Simulation summary

r2SCAN+rVV10 gives C13H11NO4 in P-1 an elastic constant C45 of -6.3 GPa, an elastic constant C46 of -1.3 GPa and an elastic constant C56 of -2.0 GPa.

r²SCAN predicts that Ca3 N2 in C2/m has an elastic constant C46 of 2.2 GPa.

r2SCAN+rVV10 gives BaAg2SnSeS3 in P1 an elastic constant C45 of 0.3 GPa, an elastic constant C46 of -2.0 GPa and an elastic constant C56 of 4.1 GPa.

r²SCAN gives Ba1 Fe1 N2 in Cmce an elastic constant C11 of 180 GPa, an elastic constant C12 of 45.6 GPa, an elastic constant C13 of 44.0 GPa, an elastic constant C22 of 129 GPa, an elastic constant C23 of 67.8 GPa and an elastic constant C33 of 177 GPa.